crystal, case, functional, remark, result
"InGaZnO₄:Mg (R3m, 25% substitution on the Zn site, [Mg] = 3.1×10²¹ cm⁻³)", "periodically doped crystal, Ga and Zn segregated by layer, neutral dopants, cell held at the pristine r2SCAN size and shape, no spin-orbit interaction", r²SCAN, not checked against measurements, impurity scattering potential for electrons (rms matrix element times cell volume) at q = 1.12 Å⁻¹ and 2.69 eV from the conduction band edge 10 eV Å³
InAs (F-43m) with Sn on 1.56% of the In sites (2.8×10²⁰ cm⁻³), "periodic array of neutral dopants, at the undoped r2SCAN+rVV10 lattice, no spin-orbit coupling", TASK on r2SCAN geometries, not checked against measurements, impurity scattering potential for electrons (rms matrix element times cell volume) at q = 0.45 Å⁻¹ and 1.25 eV from the conduction band edge 200 eV Å³
3C-SiC (F-43m) with Ge on 3.7% of the Si sites (1.8×10²¹ cm⁻³), "periodic array of neutral dopants, at the undoped r2SCAN lattice, no spin-orbit coupling", TASK on r2SCAN geometries, not checked against measurements, impurity scattering potential for electrons (rms matrix element times cell volume) at q = 0.96 Å⁻¹ and 0.89 eV from the conduction band edge 6 eV Å³
"cubic SiC (3C, F-43m) with 3.7% of the carbon atoms replaced by antimony (1.8×10²¹ cm⁻³)", "without spin-orbit coupling, periodic arrangement of neutral dopant atoms, undoped bulk r2SCAN cell dimensions", r²SCAN, not checked against measurements, impurity scattering potential for electrons (rms matrix element times cell volume) at q = 0.96 Å⁻¹ and 0.89 eV from the conduction band edge 110 eV Å³
"InGaZnO₄:Hf (R3m, 11.1% substitution on the Zn site, [Hf] = 1.4×10²¹ cm⁻³)", "periodically doped crystal, Ga and Zn segregated by layer, neutral dopants, cell held at the pristine r2SCAN size and shape, no spin-orbit interaction", LAK on r2SCAN geometries, not checked against measurements, impurity scattering potential for electrons (rms matrix element times cell volume) at q = 0.73 Å⁻¹ and 1.51 eV from the conduction band edge 10 eV Å³
Si₃Ge (space group P-4m2) in which Sn replaces 6.25% of the Ge atoms (7.5×10²⁰ cm⁻³), "chemically ordered alloy, periodic neutral impurities, r2SCAN lattice of the undoped host, spin-orbit coupling neglected", TASK on r2SCAN geometries, not checked against measurements, impurity scattering potential for electrons (rms matrix element times cell volume) at q = 0.57 Å⁻¹ and 0.21 eV from the conduction band edge 2 eV Å³
GaAs (space group F-43m) doped with N to 1.4×10²¹ cm⁻³ (6.25% substitution of As), "without spin-orbit coupling, periodic arrangement of neutral dopant atoms, undoped bulk r2SCAN cell dimensions", HSE06 on r2SCAN geometries, not checked against measurements, impurity scattering potential for electrons (rms matrix element times cell volume) at q = 1.11 Å⁻¹ and 0.41 eV from the conduction band edge 110 eV Å³
"Sb-doped SiGe (F-43m, 8.7×10²⁰ cm⁻³, 3.7% of Ge sites substituted)", "chemically ordered alloy, periodic neutral impurities, r2SCAN lattice of the undoped host, spin-orbit coupling neglected", r²SCAN, not checked against measurements, impurity scattering potential for electrons (rms matrix element times cell volume) at q = 1.07 Å⁻¹ and 0.12 eV from the conduction band edge 20 eV Å³
Fd-3m Ge with [As_Ge] = 1.4×10²¹ cm⁻³ (3.12% of lattice sites), "periodic dopants in charge state q = 0, undoped lattice parameters from r2SCAN, w/o SOC, CB edge taken as E_c(L)", TASK on r2SCAN geometries, not checked against measurements, impurity scattering potential for electrons (rms matrix element times cell volume) at q = 1.11 Å⁻¹ and 0.03 eV from the conduction band edge 65 eV Å³
In2O3 (Ia-3) with Ga on 1.56% of the In sites (4.8×10²⁰ cm⁻³), "periodic array of neutral dopants, site beside 6 O, at the undoped r2SCAN lattice, site symmetry -3, no spin-orbit coupling", r²SCAN, "not checked against measurements; another form is close in energy, and other methods may prefer it", impurity scattering potential for electrons (rms matrix element times cell volume) at q = 0.54 Å⁻¹ and 0.99 eV from the conduction band edge 11 eV Å³
"Si-doped InAs (F-43m, 2.8×10²⁰ cm⁻³, 1.56% of In sites substituted)", "without spin-orbit coupling, r2SCAN+rVV10 cell size and shape kept as before doping, periodically spaced neutral dopants", TASK on r2SCAN geometries, not checked against measurements, impurity scattering potential for electrons (rms matrix element times cell volume) at q = 0.45 Å⁻¹ and 1.25 eV from the conduction band edge 200 eV Å³
"S-doped InP (F-43m, 6.1×10²⁰ cm⁻³, 3.12% of P sites substituted)", "without spin-orbit coupling, r2SCAN+rVV10 cell size and shape kept as before doping, periodically spaced neutral dopants", r²SCAN, not checked against measurements, impurity scattering potential for electrons (rms matrix element times cell volume) at q = 0.93 Å⁻¹ and 0.90 eV from the conduction band edge 110 eV Å³
ZnO (P63mc) with Ge on 2.78% of the Zn sites (1.2×10²¹ cm⁻³), "periodic array of neutral dopants, at the undoped r2SCAN lattice, no spin-orbit coupling", r²SCAN, not checked against measurements, impurity scattering potential for electrons (rms matrix element times cell volume) at q = 0.60 Å⁻¹ and 1.05 eV from the conduction band edge 110 eV Å³
GaAs (space group F-43m) doped with Se to 1.4×10²¹ cm⁻³ (6.25% substitution of As), "without spin-orbit coupling, periodic arrangement of neutral dopant atoms, undoped bulk r2SCAN cell dimensions", TASK on r2SCAN geometries, not checked against measurements, impurity scattering potential for electrons (rms matrix element times cell volume) at q = 1.11 Å⁻¹ and 0.41 eV from the conduction band edge 41 eV Å³
tungsten-doped SnO₂ (space group P42/mnm) with 4.17% of the tin substituted (1.1×10²¹ dopant atoms/cm³), "without spin-orbit coupling, periodic arrangement of neutral dopant atoms, undoped bulk r2SCAN cell dimensions", TASK on r2SCAN geometries, "not checked against measurements; dopant states pin the Fermi level, so the carrier count is an estimate", impurity scattering potential for electrons (rms matrix element times cell volume) at q = 0.65 Å⁻¹ and 1.50 eV from the conduction band edge 61 eV Å³
"cubic SiC (3C, F-43m) with 3.7% of the carbon atoms replaced by tin (1.8×10²¹ cm⁻³)", "without spin-orbit coupling, periodic arrangement of neutral dopant atoms, undoped bulk r2SCAN cell dimensions", TASK on r2SCAN geometries, not checked against measurements, impurity scattering potential for electrons (rms matrix element times cell volume) at q = 0.96 Å⁻¹ and 0.89 eV from the conduction band edge 120 eV Å³